Computed values

MnPd9Au2 in P4/mmm, #123, Zn_Au center, sublattice concentration 1/4; DFT (r2SCAN); substitution energy E_sub: -1.02 eV
hexagonal VB2, Hf_V center, sublattice concentration 1/8; BEEF-vdW; substitution energy E_sub: -0.02 eV
beta-Mn-type Mo3Al2C, P_C center, sublattice concentration 1/4; r2SCAN+D3(BJ); substitution energy E_sub: -0.01 eV
WMoSTe3 in P3m1, #156, Sb_S center (next to 3 Mo), sublattice concentration 1/6; vdW-DF3-opt2; substitution energy E_sub: 1.75 eV
HgZn5Se3Te3 in Cm, #8, I_Te center (site 2 of 3), sublattice concentration 1/9; DFT (LDA) (remark: doubtful: it includes the strain energy of another functional's geometry); substitution energy E_sub: 0.40 eV
In2PSb in Pm, #6, Al_In center (site 4 of 6), sublattice concentration 1/12; PET-OMAD-S (machine-learned potential); substitution energy E_sub: -0.39 eV
ScInN2 in Pmma, #51, O_N center (next to 5 In and 1 Sc), sublattice concentration 1/16; DFT (r2SCAN); substitution energy E_sub: -2.15 eV
L12 PtCu3, Ru_Pt center, sublattice concentration 1/8; DFT (r2SCAN); substitution energy E_sub: 1.94 eV